DFT results

Crystal; Space group; Case; Theory; Electron effective mass [m_0]
Li3VO4; P2/c; -3% uniaxial strain along [010], other dimensions held; r2SCAN; 3.42